Simulation summary

formula & system & functional & remark & result \\
\hline
bare Ru(0001) & reaction Hf(OtBu)4 → C16H35HfO4* + H* (by C-H scission; Hf(OtBu)4 = tetrakis(tert-butoxo)hafnium) at a full inhibitor layer of ethanol (bound by EtOH → C2H5O* + ½ H2; 5.7 per nm²), 1.57 nm² cell & rev-vdW-DF2//r²SCAN+rVV10 & not checked against measurements; the inhibitors move aside, over an unknown barrier & saddle-point energy relative to the isolated reactants 1.37 eV; reaction barrier from the adsorbed state 2.09 eV; shift of the transition-state energy by the inhibitor, inhibited less uninhibited surface, each at its best site 2.91 eV; energy of the adsorbed products relative to the separated reactants 1.09 eV \\
disordered RuO2 layer on Ru(0001), with 3.8 OH per nm² (a model of ruthenium's native oxide) & reaction O-H* + HfCl4 → O-HfCl3* + HCl at a full inhibitor layer of (dimethylamino)trimethylsilane (bound by SiMe3(NMe2) + H* → SiC3H9* + C2H7N; 2.5 per nm²), 1.57 nm² cell & r²SCAN+rVV10 & not checked against measurements; one patch of a glass that a learned potential made; other bonds change too; the inhibitors move aside, over an unknown barrier; the top may be a constrained point on the way into the layer & saddle-point energy relative to the isolated reactants 0.17 eV; shift of the transition-state energy by the inhibitor, inhibited less uninhibited surface, each at its best site 1.52 eV \\
amorphous phase of LaAlO3 & reaction La-O + H2O → La-OH + H-O of one molecule with one La-O bond, one La–O bond (2.5 Å, chosen for a low saddle-point energy), La under attack 6-fold coordinated by O, leaving O shared by 1 Al and 3 La at 91°, 111° and 141° to the bond & r²SCAN on r²SCAN+rVV10 geometries & barely checked against measurements; a learned potential made the glass; other bonds change too; probably about 0.2 eV too low, to judge by coupled cluster on molecules; the search is unsure in glasses with a metal; the attacked bond doesn't fully break & saddle-point energy (isolated molecule + pristine glass taken as zero) -0.64 eV \\
amorphous SiO2 with 4.1 OH/nm² & reaction O-[C6H15Si]* + MoCl5 → O-MoCl4* + [C6H15Si]Cl at a full inhibitor layer of butyl(dimethylamino)dimethylsilane (bound by SiMe2(nBu)(NMe2) + H* → SiC6H15* + C2H7N; 2.1 per nm²), in-plane cell area 1.45 nm² & HSE06-D3(BJ)//r²SCAN+rVV10 & not checked against measurements; an unconfirmed saddle; one patch of a glass that a learned potential made; the slab has a lower form & saddle-point energy relative to the isolated reactants 1.69 eV; reaction barrier from the adsorbed state 2.52 eV \\
Si36F8O68 model of FSG (SiOF) containing 7 atom % F & reaction Si-O + NH3 → Si-NH2 + H-O of one molecule with one Si-O bond, for one representative 1.62 Å Si–O bond, attacked Si coordinated by 4 O, leaving O by 2 Si, Si–O–Si angle 142° & PBE0-D3(BJ) on r²SCAN+rVV10 geometries & barely checked against measurements; the glass is a bond-switching model; probably about 0.2 eV too low, to judge by coupled cluster on molecules & saddle-point energy (isolated molecule + pristine glass taken as zero) 1.55 eV \\
amorphous SiOCN with 11% H (modelled as Si40O40N18C10H14) & reaction Si-N + H2 → Si-H + H-N of one molecule with one Si-N bond, at one 1.77 Å bond picked as typical, with the attacked Si bonded to 1 O, 2 N and 1 C, and the leaving N to 3 Si at angles of 107° and 122° to the bond & r²SCAN on r²SCAN+rVV10 geometries & barely checked against measurements; the glass is a bond-switching model; probably about 0.2 eV too low, to judge by coupled cluster on molecules; the attacked bond doesn't fully break & saddle-point energy (isolated molecule + pristine glass taken as zero) 2.59 eV; barrier to reaction from the molecule's energetically most favourable state beside the bond 1.14 eV \\
Cl-covered Si(110) & reaction SiH2(g) + Cl* → SiH2Cl* (insertion in a surface bond) at a surface Si atom, in-plane supercell area 1.25 nm² & HSE06-D3(BJ)//r²SCAN+rVV10 with a ωB97M-V cluster correction & not checked against measurements; a structure isn't fully relaxed; includes the strain of a crowded layer & energy of the transition state above the separated reactants 0.06 eV \\
amorphous Si4O5N2 & reaction Si-N + NH3 → Si-NH2 + H-N of one molecule with one Si-N bond, at one 1.76 Å bond picked as typical, with the attacked Si bonded to 3 O and 1 N, and the leaving N to 3 Si at angles of 111° and 119° to the bond & r²SCAN on r²SCAN+rVV10 geometries & barely checked against measurements; a learned potential made the glass; probably about 0.2 eV too low, to judge by coupled cluster on molecules; a higher saddle may lie on the way & saddle-point energy (isolated molecule + pristine glass taken as zero) 2.77 eV; barrier to reaction from the molecule's energetically most favourable state beside the bond 2.58 eV \\
a-SiC:H (42 at.% H, Si40C44H60) & reaction Si-Si + NH3 → Si-NH2 + H-Si of one molecule with one Si-Si bond, local environment of one typical 2.33 Å bond: 1 H, 1 C and 2 Si around the attacked Si, 3 C and 1 Si around the departing Si, with angles of 99°, 103° and 114° to the bond at the latter & r²SCAN+rVV10 & barely checked against measurements; the glass is a bond-switching model; probably about 0.2 eV too low, to judge by coupled cluster on molecules & saddle-point energy (isolated molecule + pristine glass taken as zero) 2.76 eV \\
BPSG (Si28B6P4O75 model, Si:B:P = 14:3:2) & reaction Si-O + H2O → Si-OH + H-O of one molecule with one Si-O bond, for one 1.62 Å Si–O bond chosen for its low-energy transition state, attacked Si coordinated by 4 O, leaving O by 2 Si, Si–O–Si angle 144° & r²SCAN+rVV10 & barely checked against measurements; the glass is a bond-switching model; probably about 0.2 eV too low, to judge by coupled cluster on molecules & saddle-point energy (isolated molecule + pristine glass taken as zero) 0.41 eV; barrier to reaction from the molecule's energetically most favourable state beside the bond 0.89 eV \\
native oxide of Co metal (wurtzite CoO(0001) model, 5.7 bridging OH groups per nm²) & reaction O-H* + Ru(EtCp)2 → O-Ru(EtCp)* + EtCpH (Ru(EtCp)2 = bis(ethylcyclopentadienyl)ruthenium) at a full inhibitor layer of aniline (bound by aniline + OH* → C6H6N* + H2O; 3.6 per nm²), in-plane cell area 1.40 nm² & HSE06-D3(BJ)//r²SCAN+rVV10 & not checked against measurements; a higher saddle may lie on the way; an unconfirmed saddle; other bonds change too & saddle-point energy relative to the isolated reactants 2.90 eV; reaction barrier from the adsorbed state 3.76 eV; shift of the transition-state energy by the inhibitor, inhibited less uninhibited surface, each at its best site 1.73 eV \\
bare W(110) & reaction HfCl4 → HfCl3* + Cl* at a full inhibitor layer of 1,3-diisopropylimidazol-2-ylidene (bound by IiPr → C9H15N2* + ½ H2; 1.3 per nm²), less one molecule per cell,, 1.48 nm² cell & optB88-vdW//r²SCAN+rVV10 & not checked against measurements; from a constrained structure, not a true saddle & saddle-point energy relative to the isolated reactants -2.43 eV; reaction barrier from the adsorbed state 0.50 eV; shift of the transition-state energy by the inhibitor, inhibited less uninhibited surface, each at its best site 0.01 eV \\